TaSnS₂Se₂ (C2/m) / r2SCAN+rVV10 / density of states within about 0.4 eV of the Fermi energy 0.304 states/eV per atom
TiNb3Cu2Al6 (R3m) / DFT (r2SCAN) / density of states within about 0.4 eV of the Fermi energy 0.453 states/eV per atom / Γ-point frequency of the computational cell's topmost phonon branch 544.8 cm-1 / mixing energy relative to Nb₂CuAl₃ and Ti₂CuAl₃ in the R3̄m structure 7.494 meV per atom
hcp calcium metal / DFT (LDA) / density of states within about 0.4 eV of the Fermi energy 1.517 states/eV per atom
BaZn₂AgGa (I4mm) / AM05 / density of states within about 0.4 eV of the Fermi energy 0.530 states/eV per atom / mixing energy relative to BaZn₃Ga and BaAg₃Ga in the I4mm structure -7.272 meV per atom
ZrMoSn2S8 (C2/m) / TM / density of states within about 0.4 eV of the Fermi energy 0.452 states/eV per atom
Pd2AuZn (Cmmm) / DFT (r2SCAN) / density of states within about 0.4 eV of the Fermi energy 0.255 states/eV per atom
CuAg₇S₄ (Cm) / HSE06+D3(BJ) / density of states within about 0.4 eV of the Fermi energy 0.028 states/eV per atom
W₂ZnSe₄ (Fd3̄m) / TPSS / density of states within about 0.4 eV of the Fermi energy 0.908 states/eV per atom
AlAu₂Cu₉ (P3̄m1) / optPBE-vdW / density of states within about 0.4 eV of the Fermi energy 0.322 states/eV per atom
Na2AgPoF (P4/mmm) / HLE17 / density of states within about 0.4 eV of the Fermi energy 0.050 states/eV per atom
TiTaNbC₃ (P4mm) / hybrid DFT (HSE06) / density of states within about 0.4 eV of the Fermi energy 0.249 states/eV per atom
PtRhB₂ (F222) / DFT (r2SCAN) / density of states within about 0.4 eV of the Fermi energy 0.444 states/eV per atom / Γ-point frequency of the computational cell's topmost phonon branch 796.2 cm-1